{"compound": "reaction Ni(iPr-dad)2(g) + 10 CH3CH(CH3)OH(g) → Ni(s) + 10 CH3C(CH3)O(g) + 4 HCN(g) + 12 CH4(g)", "system": "iPr-dad: 1,4-diisopropyl-1,4-diazabutadiene", "method": "RPBE//rev-vdW-DF2", "remark": "this method missed its lab check, putting depositions too far uphill", "electronic reaction energy [eV]": -0.81, "reaction free energy with each gas at 1 bar (200 °C) [eV]": -14.30, "reaction free energy with each gas at 1 bar (300 °C) [eV]": -16.74, "reaction free energy with each gas at 1 bar (400 °C) [eV]": -19.16}
{"compound": "reaction Pt(CH3)2(CO)2(g) + 5/2 O2(g) → Pt(s) + 2 CO2(g) + 2 CO(g) + 2 H2(g) + H2O(g)", "method": "rev-vdW-DF2", "remark": "this method missed its lab check, putting depositions too far uphill", "electronic reaction energy [eV]": -8.94, "reaction free energy with each gas at 1 bar (200 °C) [eV]": -11.20, "reaction free energy with each gas at 1 bar (300 °C) [eV]": -11.60, "reaction free energy with each gas at 1 bar (400 °C) [eV]": -11.99}
{"compound": "reaction WH2Cp2(g) + 10 H2O(g) → W(s) + 10 CO(g) + 16 H2(g)", "method": "r²SCAN+rVV10//rev-vdW-DF2", "remark": "this method missed its lab check, putting depositions too far uphill", "electronic reaction energy [eV]": 17.10, "reaction free energy with each gas at 1 bar (200 °C) [eV]": 4.34, "reaction free energy with each gas at 1 bar (300 °C) [eV]": 2.36, "reaction free energy with each gas at 1 bar (400 °C) [eV]": 0.35}
{"compound": "reaction Co(acac)2(g) + CH3CH2OH(g) → Co(s) + CH3CHO(g) + 4 C2H4(g) + 2 CO2(g)", "system": "acac: acetylacetonate", "method": "RPBE//rev-vdW-DF2", "remark": "this method missed its lab check, putting depositions too far uphill", "electronic reaction energy [eV]": 1.46, "reaction free energy with each gas at 1 bar (200 °C) [eV]": -2.71, "reaction free energy with each gas at 1 bar (300 °C) [eV]": -3.48, "reaction free energy with each gas at 1 bar (400 °C) [eV]": -4.25}
{"compound": "reaction 2 Ni(iPr-amd)2(g) + 7 Al(CH3)3(g) → Ni2Al3(s) + 4 Al(iPr-amd)(CH3)2(g) + 13 CH3(g)", "system": "iPr-amd: N,N'-diisopropylacetamidinate", "method": "r²SCAN+rVV10//rev-vdW-DF2", "remark": "this method missed its lab check, putting depositions too far uphill", "electronic reaction energy [eV]": 9.00, "reaction free energy with each gas at 1 bar (200 °C) [eV]": 3.15, "reaction free energy with each gas at 1 bar (300 °C) [eV]": 2.14, "reaction free energy with each gas at 1 bar (400 °C) [eV]": 1.15}